Simulation summary

GGA-PBEsol run on tetragonal Co1 Rh1(110) in I41/amd, #141, film 5.1 angstroms in thickness finished: net moment = 1.32 μB/atom
HSE run on tetragonal Al5 Mg1 Pt1 in P4/mmm, #123, lead-on-aluminum substitution (11-fold site), 1/20 substitution finished: density of states within about 0.4 eV of the Fermi level = 0.280 states/eV per atom
MS-B86bl run on perovskite calcium metaplumbate (remark: doubtful: it includes the strain energy of another functional's geometry) finished: energy of formation = -1.60 eV/atom
HSE run on trigonal Pb2 S2 Sn1 Te1(10-10) in P-3m1, #164, film 3.7 angstroms in thickness finished: mean distance to the nearest neighbour = 2.659 Å, distance between the film's outermost nuclei = 3.435 Å, shortest distance between two atoms = 2.526 Å
GGA-PBEsol run on tetragonal In1 La1 Mg1 Zn2 in I-4m2, #119 finished: bulk modulus = 65 GPa
MACE-MPA-0 (machine-learned potential) run on Ga3P2As in Cc, (010) surface, 17.5 Å film finished: surface energy = 0.66 J/m2
r²SCAN run on orthorhombic ruthenium monoboride(100) in Immm, #71, film 7.2 angstroms in thickness finished: mean distance to the nearest neighbour = 1.975 Å, distance between the film's outermost nuclei = 5.620 Å, shortest distance between two atoms = 1.800 Å
BLYP run on monoclinic Cd1 Mg1 Te2(010) in Cm, #8, film 9.2 angstroms in thickness finished: ionization energy = 5.19 eV
r²SCAN run on Ag7Au2Cu in Pm finished: density = 11.99 g/cm³, mean distance to the nearest neighbour = 2.789 Å, lattice constant a = 7.027 Å, lattice constant b = 2.896 Å, lattice constant c = 8.497 Å, β of the conventional cell = 103.8 °
r²SCAN run on rhombohedral As1 Ba2 Ga1 Pt6(11-20) in R-3m, #166, film 6.7 angstroms in thickness finished: mean distance to the nearest neighbour = 2.612 Å, distance between the film's outermost nuclei = 5.623 Å, shortest distance between two atoms = 2.458 Å
HSE run on tetragonal B1 Ba1 N3 Sr2 in P4/mmm, #123 finished: onset of strong absorption (10 per μm) = 2.708 eV, reflectance at 589 nm = 17.63 %, refractive index at 589 nm = 2.398, extinction coefficient at 589 nm = 0.314, refractive index at 193 nm = 2.070, extinction coefficient at 193 nm = 0.759
LDA run on orthorhombic Ag3 Au2(100) in Fdd2, #43, film 9.7 angstroms in thickness finished: work function = 5.17 eV
HISS run on hexagonal Cu3 Mg2 Zn1 in P63/mmc, #194, neutral zinc on the magnesium site, supercell of 36 atoms finished: density of states within about 0.4 eV of the Fermi level = 0.280 states/eV per atom
HSE run on trigonal Mg1 Pb2 S3 in P-3m1, #164, phosphorus-on-sulfur substitution (next to 3 Mg and 3 Pb), 1/12 substitution finished: calculated widest gap near the Fermi level = 0.655 eV, calculated gap between filled and empty levels = 0.000 eV
PBEsol+DMFT run on monoclinic Cr2 Pt4 Rh3(100) in C2/m, #12, film 8.1 angstroms in thickness (remark: not the ground state) finished: largest lasting moment of a d shell in the paramagnet = 4.015 μB, largest instantaneous moment of a d shell = 4.161 μB
GGA-PBEsol run on tetragonal Nb1 Sb1 Si1(100) in P4/nmm, #129, film 9.1 angstroms in thickness finished: surface energy = 1.85 J/m2